First-principles data

When ordered BBr1.5I1.5 in P-6, no. 174 (pressurized to 1 GPa) is calculated with rev-vdW-DF2, the computed bandgap is 2.37 eV.
When Ti4CoSe8 in C2/m, no. 12 is calculated with PBEsol+DMFT, the maximum long-time d-shell magnetic moment in the paramagnetic phase is 1.581 μ_B and the maximum short-time (τ = 0) d-shell moment is 1.838 μ_B.
We ran GGA-PBEsol on Cs2CAs2 in I4/mmm, no. 139 and found that its electron effective mass is 0.85 m₀.
When VTi2Si2C5 in P3m1, no. 156 (+3% equibiaxial strain in (11-20), other strain components zero) is calculated with AM05, the total magnetic moment per atom is 0.05 Bohr magnetons per atom.
When BiCN2F in Cmcm, no. 63 is calculated with M05-2X, the computed bandgap is 5.00 eV.
When PdSe in R-3m is calculated with rVV10, the computed bandgap is 0.00 eV. In experiments on PdSe (B34, P42/m), the band gap is 0.2 eV (polycrystal, thermal gap, n-type).
We ran revTPSS on SrCaAg4Ge2S8 in P222 and found that its computed direct band gap is 0.415 eV.
When Lu3Fe2Co6Ni in R-3m, no. 166 is calculated with r2SCAN meta-GGA, the average volume per atom is 14.2 Å^3/atom.